Computed values

r2SCAN meta-GGA run on trigonal Rb3LuNb2O8 (rubidium lutetium niobium oxide) (space group P-3m1) finished: ΔEf = -2.83 eV per atom
r2SCAN+rVV10 run on CuBiSb2 (space group P-3) finished: magnetic moment = 0.00 μB/atom
r2SCAN meta-GGA run on W3In (space group P4/nmm) finished: ρ_calc = 15.77 g cm⁻³, ΔE vs. competing phases = 241 meV atom⁻¹, cohesive energy = 6.33 eV per atom, DOS(EF) = 0.53 per eV per atom
DFT-LDA run on monoclinic Y3FeNi intermetallic (space group C2/m) finished: average volume per atom = 20.8 Å3/atom
r2SCAN+rVV10 run on alpha-NiS finished: magnetic moment = 0.00 μB/atom
r2SCAN+rVV10 run on trigonal BiRhRuO6 (bismuth rhodium ruthenium oxide) (space group P-31m) (remark: the magnetic order is undecided) finished: site magnetic moment (max.) = 1.28 Bohr magnetons, saturation magnetisation μ_0M_s = 0.10 T, magnitude of the spin polarisation P at the Fermi energy = 99 %, energy of the lowest non-ferromagnetic order relative to the ferromagnetic state = -81 meV per magnetic atom
r2SCAN+U+rVV10 run on V2WO7 (space group P21/c) finished: average volume per atom = 10.7 Å3/atom
r2SCAN meta-GGA run on knebelite (MnFeSiO4) finished: ρ_calc = 4.33 g cm⁻³, ΔE vs. competing phases = 65 meV atom⁻¹, cohesive energy = 5.62 eV per atom; vs lab value: density 4.1 g/cm³ (olivine, printed as specific gravity)